Calculated properties

* isolated system of one neutral bromine atom and one neutral indium atom, lowest-energy state found, zero impact parameter, as a function of c.m. collision energy: scalar-relativistic MP2 (remark: not checked against measurements) minimum internuclear distance at a collision energy of 1 eV 1.878 Å, minimum internuclear distance at a collision energy of 3 eV 1.808 Å, minimum internuclear distance at a collision energy of 10 eV 1.649 Å, minimum internuclear distance at a collision energy of 30 eV 1.430 Å, minimum internuclear distance at a collision energy of 100 eV 1.151 Å, minimum internuclear distance at a collision energy of 300 eV 0.912 Å